crystal, space group, system, functional, remark, result
"sphalerite-structure AlN:(Zn,Sn) with 25 at.% Zn and 25 at.% Sn relative to all cations", -, "zero stress, one Al24Zn12Sn12N48 special quasirandom structure (SQS)", r2SCAN+rVV10, the same calculation in HSE06 missed its lab check, computed electronic band gap (counting any defect levels) 1.0 eV
hydroxylated m-HfO2(001) (7.6 bridging OH nm⁻²), -, "reaction O-H* + Hf(NEtMe)4 → O-Hf(NEtMe)3* + HNEtMe (first ligand exchange), in-plane supercell area 1.06 nm²", r2SCAN+rVV10, "this method missed its lab check on barriers; no saddle was found; the barrier from the intact adsorbed state is unknown; the path ends above the lowest product, and the step's own rise may be far lower", "overall reaction barrier, maximum energy rise from any state to a subsequent state, including product desorption 0.76 eV"
interstitial molecular O2 in amorphous indium zinc oxide (In:Zn = 1:1), -, "at a site beside a void where it rests at charge 0 as a triplet O2 molecule, with O bonded to Zn at 2.30 Å, In at 2.46 Å, and O bonded to Zn at 2.47 Å, Fermi level at the conduction band minimum, against O2 gas", DD-PBE0, "a learned potential made the glass; not checked against measurements, and a related check on crystals missed; without dispersion; one site in one model; includes a lasting rearrangement of the glass", formation energy in charge state -2 -0.08 eV
an As dangling bond (backed by two Ga and one Al) near the interface of Al2O3 on As-terminated GaAs(001), -, "1.0 Å into the GaAs from interface 2, the lower As-terminated (001) face of GaAs against Al2O3, total charge 0, reaction: As-H + H2O → As-OH + H2", r²SCAN, "one path at one site in one model; more than one step, with one saddle converged; not checked against measurements", transition-state energy relative to the isolated neutral passivated site and gas-phase H2O 2.58 eV
"the aqueous conversion of [WO(C2H4NO2)(OH)2(H2O)] (distorted octahedral, doublet, ligand bound by 1 amine N and 1 carboxyl O) to [WO(C2H5NO2)(OH)3] (trigonal bipyramidal, doublet, ligand bound by 1 carboxyl O, protonated at amine N)", -, "balanced by liquid water; ligand, in any protonation state: glycinate", LC-ωPBE-D3(BJ)/SMD//B3LYP-D4 with no outer waters, not checked against measurements, "standard Gibbs energy change (ΔG°, 25 °C) 5.8 kJ/mol"
aluminum, Fm-3m, "pair of substitutional titanium atoms on the Al sublattice, 108-site cell, d_pair = 4.96 Å, site-to-site distance 4.88 Å, 2 host neighbors in common", RPBE on rescaled r2SCAN geometries, the same calculation in r2SCAN missed its lab check on indium's pairs in Cu and Ag, "E_bind (> 0 attractive, < 0 repulsive) 0.020 eV"
trivalent Si center back-bonded to two N atoms and one O atom near the Si(001)/Si4O5N2 interface, -, "1.9 Å into the amorphous Si4O5N2 from interface 1, total charge 0, reaction: Si-H + H2S → Si-SH + H2", HISS, one path at one site in one model; an end point may not be fully relaxed; the products have a lower arrangement; not checked against measurements, reverse energy barrier 2.23 eV; ΔE = E_final − E_initial 0.29 eV
"BSG (Si30B8O72, B:Si = 4:15)", -, "reaction Si-O + NH3 → Si-NH2 + H-O of one molecule with one Si-O bond, for one representative 1.61 Å Si–O bond, attacked Si coordinated by 4 O, leaving O by 2 Si, Si–O–Si angle 148°", transition-state theory on r2SCAN+rVV10, not checked against measurements; the glass is a bond-switching model; no tunnelling or back reaction, "log10 prefactor (s⁻¹, incl. ZPE term, 25 °C) 9.8; log₁₀ k (k in s⁻¹, from the reactant complex, 400 °C) -4.4; log₁₀ k_eff (effective rate per bond in s⁻¹, equilibrium with 1 bar gas, 400 °C) -6.4; log10 prefactor (s⁻¹, incl. ZPE term, 400 °C) 9.4; log₁₀ k (k in s⁻¹, from the reactant complex, 900 °C) 1.2; log₁₀ k_eff (effective rate per bond in s⁻¹, equilibrium with 1 bar gas, 900 °C) -1.7"
hydrogen interstitial near the interface between orthorhombic HfO2(100) and amorphous SiO2, -, "on the a-SiO2 side, 1.9 Å from interface 1, bonds: 1 O at charge +1, 1 Si at charge -1", r²SCAN, "one site in one model; a metastable level in HSE06; the H stays a proton, with its electrons on the stack's own atoms; its depth differs with its charge; the same calculation in HSE06 missed its lab check", "E_t − E_V (0/-1, o-HfO2) 1.63 eV"
"Al(CH3)2 on NiAl(110) (Al/Ni termination) precovered by N,N′-diisopropylacetamidinate at 1.2 per nm²", -, "1.64 nm² cell, iPr-amd: N,N'-diisopropylacetamidinate", rev-vdW-DF2, -, net Bader charge of the adsorbate 0.42 e; ΔWF on adsorption 0.12 eV; highest-frequency harmonic mode of the adsorbate 2991 cm^-1
near-interface N vacancy in SiO2/GaN(1-100), -, "1.7 Å from the interface 1 plane, in GaN, coordinated to 4 Ga", r²SCAN, one site in one model; one charge is only metastable; the defect moves or rebonds away from this site; includes a wider rearrangement of the stack; its rebonding leaves an atom further out short of a bond; the same calculation in HSE06 missed its lab check, (+3/+2) charge transition level above the VBM of GaN -0.65 eV
Ru(0001) with one fcc-bound H atom per top-layer Ru atom, -, "surface Ru atom (bonded to 3 H and 9 Ru, and to Si of the adsorbate; 0.2 Å above the adsorbate-free surface's top heavy atom) beside intact adsorbed SiF2, areal coverage of 0.99 per square nanometer", PBEsol ΔSCF on r2SCAN+rVV10 geometries, "its lab check passed, but had no case like this; a bond of the surface opens", "Ru 3d5/2 binding energy (referenced to the Fermi level, calibrated to one measured line) 279.98 eV; Ru 3d5/2 BE shift from the substrate signal -0.01 eV"